V_In in monoclinic Bi3In5S12 (space group C2/m) (Wyckoff 2c, x = 0, y = 0, z = 0.5, in the chemical potential limit that most favors the defect) was studied in r2SCAN with HSE06 band edges (remark: further charges may be stable), where its formation energy with the Fermi level at midgap equals 0.91 eV.